Calculations on (cyclopentadienyl)tris(dimethylamido)hafnium adsorbed on a full inhibitor layer of butanoic acid (bound by nPrCOOH + OH* → C4H7O2* + H2O; 3.4 per nm²) on amorphous SiO2 with 4.1 OH per 100 Å² of surface (A = 1.45 nm² per cell) with r²SCAN+rVV10 (remark: one patch of a glass that a learned potential made; the slab has a lower form) yield a shortest distance from the molecule's H to an inhibitor's H of 2.05 Å, a height of the precursor's Hf above the undisturbed layer's top heavy atom of 0.1 Å and a net Bader charge of the adsorbed molecule of 0.02 e.
With r²SCAN+rVV10, we obtain for bis(ethylcyclopentadienyl)ruthenium adsorbed on a full inhibitor layer of 3-hexyne (bound by hexyne → C6H9* + ½ H2; 3.4 per nm²) on W (110), bare (A = 1.48 nm² per cell) a shortest distance from the molecule's H to an inhibitor's H of 2.18 Å, a height of the precursor's Ru above the undisturbed layer's top heavy atom of 3.2 Å and a net Bader charge of the adsorbed molecule of 0.01 e.